{"compound": "low-density amorphous InGaZnO4 (4.75 g/cm³)", "system": "O atom (neighbours Ga at 1.84 Å (which has 4 O), Ga at 1.84 Å (4 O), In at 2.18 Å (5 O)), sample 2, generated by quenching, no defect introduced, smeared by 1 eV, energy axis anchored to the peak position measured for ZnO", "method": "r²SCAN with a full core hole", "remark": "such values missed their lab check; a learned potential made the glass", "onset of the O K-edge absorption (where the cross-section reaches 0.25 Mb) [eV]": 532.19, "centroid of the O K-edge absorption (over 528 to 548 eV) [eV]": 538.78, "peak energy of the O K-edge absorption (the only peak) [eV]": 536.0}
{"compound": "amorphous mixed oxide of indium, gallium and zinc in the atomic proportions 10:1:1", "system": "O atom (neighbours In at 2.11 Å (which has 5 O), In at 2.25 Å (6 O), In at 2.25 Å (5 O), In at 2.30 Å (5 O)), sample 4, generated by quenching, no defect introduced, smeared by 1 eV, energy axis anchored to the peak position measured for ZnO", "method": "LAK with a full core hole on r²SCAN geometries", "remark": "such values missed their lab check; a learned potential made the glass", "onset of the O K-edge absorption (where the cross-section reaches 0.25 Mb) [eV]": 531.26, "centroid of the O K-edge absorption (over 528 to 548 eV) [eV]": 537.99, "peak energy of the O K-edge absorption (1st of 3 peaks) [eV]": 532.9, "peak energy of the O K-edge absorption (2nd of 3 peaks) [eV]": 537.9, "peak energy of the O K-edge absorption (3rd of 3 peaks) [eV]": 540.3}
{"compound": "amorphous In-Ga-Zn oxide (In:Ga:Zn = 3:1:2)", "system": "O atom (of a hydroxyl; neighbours In at 2.21 Å (which has 6 O), In at 2.21 Å (5 O), In at 2.21 Å (6 O); H at 0.999 Å; 1.0 Å from the defect) at interstitial H (charge +1; as a hydroxyl; nearest metals Ga at 2.4 Å, In at 2.6 Å, In at 2.6 Å, Zn at 2.7 Å and In at 2.8 Å), 1 eV broadening, energy scale calibrated to ZnO's measured peak", "method": "LAK with a full core hole on r²SCAN geometries", "remark": "such values missed their lab check; a learned potential made the glass", "onset of the O K-edge absorption (where the cross-section reaches 0.25 Mb) [eV]": 533.36, "centroid of the O K-edge absorption (over 528 to 548 eV) [eV]": 539.54, "peak energy of the O K-edge absorption (1st of 2 peaks) [eV]": 535.4, "peak energy of the O K-edge absorption (2nd of 2 peaks) [eV]": 539.5}
{"compound": "amorphous mixed oxide of indium, gallium and zinc in the atomic proportions 2:2:1", "system": "O atom (neighbours Ga at 1.83 Å (which has 4 O), Ga at 1.87 Å (4 O), In at 2.32 Å (6 O)), sample 1, generated by quenching, no defect introduced, smeared by 1 eV, energy axis anchored to the peak position measured for ZnO", "method": "r²SCAN with a full core hole", "remark": "such values missed their lab check; a learned potential made the glass", "onset of the O K-edge absorption (where the cross-section reaches 0.25 Mb) [eV]": 532.29, "centroid of the O K-edge absorption (over 528 to 548 eV) [eV]": 538.71, "peak energy of the O K-edge absorption (1st of 3 peaks) [eV]": 533.9, "peak energy of the O K-edge absorption (2nd of 3 peaks) [eV]": 537.8, "peak energy of the O K-edge absorption (3rd of 3 peaks) [eV]": 545.3}
{"compound": "amorphous mixed oxide of indium, gallium and zinc in the atomic proportions 1:2:1", "system": "O atom (neighbours Ga at 1.83 Å (which has 4 O), In at 2.06 Å (5 O), Zn at 2.19 Å (5 O)), sample 2, generated by quenching, no defect introduced, smeared by 1 eV, energy axis anchored to the peak position measured for ZnO", "method": "r²SCAN with a full core hole", "remark": "such values missed their lab check; a learned potential made the glass", "onset of the O K-edge absorption (where the cross-section reaches 0.25 Mb) [eV]": 531.14, "centroid of the O K-edge absorption (over 528 to 548 eV) [eV]": 538.42, "peak energy of the O K-edge absorption (1st of 4 peaks) [eV]": 533.4, "peak energy of the O K-edge absorption (2nd of 4 peaks) [eV]": 536.3, "peak energy of the O K-edge absorption (3rd of 4 peaks) [eV]": 538.6, "peak energy of the O K-edge absorption (4th of 4 peaks) [eV]": 542.2}
{"compound": "amorphous oxide of In and Ga in the atomic ratio 3:1", "system": "O atom (neighbours Ga at 1.86 Å (which has 5 O), In at 2.07 Å (5 O), In at 2.17 Å (6 O)), sample 4, generated by quenching, no defect introduced, smeared by 1 eV, energy axis anchored to the peak position measured for ZnO", "method": "r²SCAN with a full core hole", "remark": "such values missed their lab check; a learned potential made the glass", "onset of the O K-edge absorption (where the cross-section reaches 0.25 Mb) [eV]": 531.65, "centroid of the O K-edge absorption (over 528 to 548 eV) [eV]": 538.75, "peak energy of the O K-edge absorption (1st of 4 peaks) [eV]": 534.0, "peak energy of the O K-edge absorption (2nd of 4 peaks) [eV]": 535.3, "peak energy of the O K-edge absorption (3rd of 4 peaks) [eV]": 538.2, "peak energy of the O K-edge absorption (4th of 4 peaks) [eV]": 541.6}
{"compound": "amorphous mixed oxide of indium, gallium and zinc in the atomic proportions 1:1:2", "system": "O atom (neighbours Zn at 1.83 Å (which has 4 O), Zn at 1.91 Å (4 O), Zn at 1.92 Å (4 O)), sample 1, generated by quenching, no defect introduced, smeared by 1 eV, energy axis anchored to the peak position measured for ZnO", "method": "r²SCAN with a full core hole", "remark": "such values missed their lab check; a learned potential made the glass", "onset of the O K-edge absorption (where the cross-section reaches 0.25 Mb) [eV]": 531.55, "centroid of the O K-edge absorption (over 528 to 548 eV) [eV]": 538.61, "peak energy of the O K-edge absorption (1st of 4 peaks) [eV]": 533.6, "peak energy of the O K-edge absorption (2nd of 4 peaks) [eV]": 536.0, "peak energy of the O K-edge absorption (3rd of 4 peaks) [eV]": 537.8, "peak energy of the O K-edge absorption (4th of 4 peaks) [eV]": 547.2}
{"compound": "amorphous In-Zn oxide (In:Zn = 1:3)", "system": "mean spectrum of 8 random O atoms, defect-free, quenched sample 4, 1 eV broadening, energy scale calibrated to ZnO's measured peak", "method": "r²SCAN with half a core hole", "remark": "such values missed their lab check; a learned potential made the glass", "onset of the O K-edge absorption (where the cross-section reaches 0.25 Mb) [eV]": 531.75, "centroid of the O K-edge absorption (over 528 to 548 eV) [eV]": 538.65, "peak energy of the O K-edge absorption (the only peak) [eV]": 534.7}
{"compound": "amorphous mixed oxide of indium, gallium and zinc in the atomic proportions 4:2:3", "system": "O atom (of a hydroxyl; neighbours Zn at 1.89 Å (which has 4 O), Zn at 1.93 Å (4 O); H at 0.977 Å; 0.98 Å from the defect) at interstitial H (charge +1; as a hydroxyl; nearest metals Zn at 2.4 Å, Zn at 2.5 Å, Zn at 2.6 Å, In at 2.8 Å and In at 3.6 Å), 1 eV line broadening, absolute energy scale set by the measured peak of ZnO", "method": "LAK with a full core hole on r²SCAN geometries", "remark": "such values missed their lab check; a learned potential made the glass; includes a lasting rearrangement of the glass", "onset of the O K-edge absorption (where the cross-section reaches 0.25 Mb) [eV]": 533.58, "centroid of the O K-edge absorption (over 528 to 548 eV) [eV]": 539.45, "peak energy of the O K-edge absorption (1st of 2 peaks) [eV]": 537.5, "peak energy of the O K-edge absorption (2nd of 2 peaks) [eV]": 544.4}
{"compound": "amorphous Ga2O3", "system": "O atom (neighbours Ga at 1.82 Å (which has 4 O), Ga at 1.88 Å (5 O), Ga at 1.97 Å (6 O)), defect-free, quenched sample 2, 1 eV broadening, energy scale calibrated to ZnO's measured peak", "method": "LAK with a full core hole on r²SCAN geometries", "remark": "such values missed their lab check; a learned potential made the glass", "onset of the O K-edge absorption (where the cross-section reaches 0.25 Mb) [eV]": 532.71, "centroid of the O K-edge absorption (over 528 to 548 eV) [eV]": 538.79, "peak energy of the O K-edge absorption (1st of 2 peaks) [eV]": 534.8, "peak energy of the O K-edge absorption (2nd of 2 peaks) [eV]": 539.1}